DFT results

Ag6InSn in P4/mmm was studied in PBEsol, where its formation enthalpy equals 0.0 eV/atom.

MnO8Sr4Ta in Cmmm was studied in PBE+U, where its formation enthalpy equals -3.1 eV/atom.

Within PET-OMat-S (machine-learned potential), ZrHf2IrSi4 in Pm is found to have a formation enthalpy of -0.7 eV/atom.

Within PBE, Fe3Mn2Ni3Pt4 in Amm2 is found to have a formation enthalpy of -0.1 eV/atom.